Calculated properties

With r²SCAN shifted to the HSE06 gap, we obtain for triclinic MgO₁₀Te₂V₂ (space group No. 2) an index of refraction at 33° to the a-axis for a wavelength of 589 nm of 2.26, a principal index of refraction at λ = 589 nm with vibration direction 55° from c of 2.39 and a refractive index for 589 nm light polarised at an angle of 33° to the b-axis of 2.57.